| crystal | space group | functional | remark | energy of mixing from PbO2 and PbS2 in the Pa-3 structure [meV/atom] |
|---|---|---|---|---|
| O7 Pb4 S1 | R3 | MS2 | doubtful: it includes the strain energy of another functional's geometry | 128.4 |
| O1 Pb1 S1 | P213 | MS2 | doubtful: it includes the strain energy of another functional's geometry | 258.3 |